Simulation summary

Al substituting for Si at the coincidence interface of tetragonal MoSi2(110) with Ru(0001), most stable site, one solute atom per 1.24 nm², matched at 7:19 surface cells, rotated by 4.2°, Ru strained by 1.6% and 1.3% by DFT (r2SCAN) (remark: an idealized interface, with no sites tried inside the Ru) -> shortest Al-Si distance from the solute 2.51 Å, shortest Al-Ru distance from the solute 2.53 Å, shortest Al-Mo distance from the solute 2.62 Å, Bader charge of the Al solute 2.00 e, Voronoi volume of the Al solute 13.7 Å³